{"formula": "alpha-tellurium(IV) oxide", "sg": "P4₁2₁2", "case": "Auᵢ center", "xc": "r²SCAN", "Bader charge of the Au atom in charge state +3 [e]": 0.96, "Bader charge of the Au atom in charge state +2 [e]": 0.76, "Bader charge of the Au atom in charge state +1 [e]": 0.45, "Bader charge of the Au atom in charge state -1 [e]": 0.08}
{"formula": "rock-salt lead(II) selenide", "sg": "Fm3̄m", "case": "Auᵢ center", "xc": "r2SCAN+rVV10", "Bader charge of the Au atom in charge state +1 [e]": -0.17}